## Al₂O₃/4H-SiC(0001), O atom (bonded to 1 Si at 1.70 Å and 2 Al at 1.90 to 1.96 Å; 2.7 Å from the defect's centre; 0.8 Å into the amorphous Al2O3 from the interface at the Si face (0001) of 4H-SiC) at interstitial H (charge -1; 2.8 Å into the amorphous Al2O3 from the interface at the Si face (0001) of 4H-SiC) in a stack
r²SCAN ΔSCF on HSE06 geometries results
remark: atoms' shifts narrowly missed their lab check; one small model of the interface; includes a wider rearrangement of the stack; atoms move off their sites
E_B(O 1s, with defect) − E_B(O 1s, same atom without defect): 1.28 eV

## sapphire (alumina), interstitial Pt, charge +4, atom: Al with 6 O at 1.77 to 2.07 Å, 2.4 Å from the defect
r2SCAN results
remark: metastable, as the same atoms form a lower defect
Al Bader charge q (ground state): 2.49 e
shift in the QTAIM atomic charge of Al from its value in the defect-free crystal: -0.02 e

## α-gallium nitride, Li substitutional on Ga adjacent to an O substitutional on N, charge +1, spin 1, about C1 symmetry, nucleus: N with 3 Ga at 1.95 Å and 1 Li at 2.31 Å, with the most spin, mean of 2 alike
HSE06 results
¹⁴N A-tensor eigenvalue of smallest magnitude: -4.50 MHz
intermediate-magnitude principal value of the ¹⁴N hyperfine tensor: -4.91 MHz
principal ¹⁴N hyperfine coupling constant of largest magnitude: 47.6 MHz
core-polarization contribution to the ¹⁴N isotropic hyperfine coupling constant: -17.8 MHz

## amorphous SiO₂ surface with 4.1 fluorine atoms per square nanometer, etch step (*O)SiF3 + CF2(g) → SiF3-CF2-*O (CF2 inserting into the Si-O back bond; once the site has reacted with 2 HF), at a site with one Si that starts bonded to F at 1.56, F at 1.57, F at 1.57 and O at 1.60 Å, whose 1.60 Å bond breaks, 1.45 nm² cell
RPBE//r²SCAN+rVV10 results
remark: not checked against measurements; one patch of a glass that a learned potential made; one site of one small amorphous model; the surface is metastable, as it has a lower form
reactant adsorption energy (negative if bound): 0.14 eV
product energy relative to the separated reactants: 0.42 eV

## diamond cubic silicon, substitutional Bi atom adjacent to a substitutional Pt atom, in its lowest form at each charge
HSE06 results
remark: the spin is unsure
formation energy relative to the unstrained crystal at -1.5% hydrostatic volume strain, charge +1, Fermi energy at the valence band edge: 128 meV
formation energy relative to the unstrained crystal at +1.5% hydrostatic volume strain, charge +1, Fermi energy at the valence band edge: -125 meV
ΔE_f at +2% biaxial strain in the (001) plane, lowest-energy defect orientation, q = +1, E_F = E_VBM: -180 meV
strain-induced shift in formation energy for the lowest-energy defect orientation, uniaxial stress along [110], -1% strain, q = +1, E_F = E_VBM: 58 meV

## zinc-blende-type ZnO alloyed with Na and Al at cation fractions of 8.33% and 8.33%, respectively, stress-free, one quasi-random Zn40Na4Al4O48 cell
r²SCAN+rVV10 results
remark: not checked against measurements
energy above the wurtzite phase: 0.0 meV per formula unit

## reactant complex of the gas-phase ligand exchange Sb(N(CH3)2)3 + BH3 → SbH(N(CH3)2)2 + BH2N(CH3)2, singlet
ωB97M-V//ωB97X-D3(BJ) results
remark: not checked against measurements
enthalpy at 298 K with respect to the infinitely separated reactants: -156.7 kJ mol⁻¹

## initially bare Mo(110), then modified (added N: 4.8 per nm²), recoil ejection of Mo from the surface, kick along the outward normal to the Mo atom, which has 10 Mo-Mo and 2 Mo-N bonds to the surface and lies 0.94 Å below the highest atom, 0.84 nm² cell at 0 K, one trajectory after a recoil of 10.45 eV
r²SCAN molecular dynamics results
maximum force opposing ejection of the Mo atom: 3.62 eV/Å
upward shift of the molybdenum atom where the force is largest: 0.49 Å
polar angle of the outgoing velocity as the Mo comes free: 36 deg
lateral translational energy of Mo upon detachment from the surface: 0.16 eV
slab KE as Mo clears the surface: 1.57 eV
largest slab-atom displacement at the moment the ejected Mo comes clear: 1.37 Å

## shorted metal-ferroelectric-metal structure of Pca2_1 HfO₂(111) with Ru(0001) as top and bottom electrodes, 6 cation planes thick, hcp Ru strained to fit the film, abrupt single-domain model, polarization counted from cubic fluorite, with 1/2 F added for each outermost cation at its top interface, polarized away from the top interface
LDA on r²SCAN+rVV10 geometries results
remark: not checked against measurements
through-thickness electric field in the film (positive along P, negative against it): -1.6 MV/cm

## protolytic cleavage of a ligand from InCl₃ by (CH₃)₂NNH₂ yielding In(CH₃N(CH₃)NH)Cl₂ and HCl in the gas phase
ωB97X-D3(BJ) results
ΔS_rxn at 298 K and 1 bar: -16.2 J/(mol K)
vibrational zero-point term in Δ_rH: -13.8 kJ mol⁻¹

## Si0.5Ge0.5(100)-(2×1), with one H on each dimer atom, band of the rock of CH3 bonded to N (mixed with the rock of CH3 bonded to C; the lower in wavenumber of 2 such; 6 modes per cell) at the reacting site after the step Si-H* + Hf(NEtMe)4 → Si-Hf(NEtMe)3* + HNEtMe, 1.2 nm² cell
rev-vdW-DF2 results
remark: not checked against measurements; one random arrangement of the alloy; the product may have lower forms
IR band intensity per simulation cell (electric field along the surface normal): 8.9 km/mol

## HCOOH* → COOH* + H* on Ir(211) at a MeCp precoverage of 1.6 nm⁻², 1.82 nm² cell
r²SCAN+rVV10//rev-vdW-DF2 results
remark: the same calculation in rev-vdW-DF2 missed its lab check on clean surfaces' barriers; any barrier to entering the layer is left out
TS energy vs. gas-phase reactant: -1.22 eV